Task: estimate the r²SCAN+SOC result for the (001) facet of CeRuSn in C2/m, #12 (film thickness 9.6 Å).
Answer: vacuum work function 4.14 eV

Task: estimate the TM result for the (010) facet of AsSc4Te4 in C2/m, #12 (film thickness 8.0 Å).
Answer: vacuum work function 4.01 eV